Simulation summary

Zn5S3Se2 [R3m] by PBE+D3(BJ) (remark: doubtful: it includes the strain energy of another functional's geometry) => formation enthalpy -0.77 eV/atom
In4N3As [Pmm2] by r2SCAN meta-GGA => formation enthalpy -0.05 eV/atom
CdPbTe2 [P3m1] by DFT-LDA => formation enthalpy -0.19 eV/atom
InBa2SbO6 [R-3] by r2SCAN meta-GGA (remark: doubtful) => formation enthalpy -2.41 eV/atom
Ge4SSe2Te [Pm] by DFT-LDA (remark: doubtful: it includes the strain energy of another functional's geometry) => formation enthalpy -0.16 eV/atom
Bi3TeSe2 [P-3m1] by PBE+D3(BJ) => formation enthalpy -0.27 eV/atom
AlGa5P6 [Pm] by DFT-LDA (remark: doubtful: it includes the strain energy of another functional's geometry) => formation enthalpy -0.42 eV/atom
NiCu2Co [Cm] by DFT (PBE) (remark: doubtful: it includes the strain energy of another functional's geometry) => formation enthalpy 0.10 eV/atom
Ge5C7 [P3m1] by DFT (PBE) => formation enthalpy 0.76 eV/atom
VAsH [Cmmm] by DFT (PBEsol) (remark: not the ground state) => formation enthalpy -0.13 eV/atom
H4FeNiO4 [P2/m] by DFT-LDA => formation enthalpy -1.21 eV/atom
NbO2 [I41/amd] by DFT (PBEsol) => formation enthalpy -2.63 eV/atom; vs lab value: Nb2O4 (I41/a): formation enthalpy = -387.8 kcal/mol (298 K)